DFT results

(100)-oriented Zn5Al2S8 surface (space group I-4m2) | r2SCAN+rVV10 | surface formation energy: 0.67 J/m²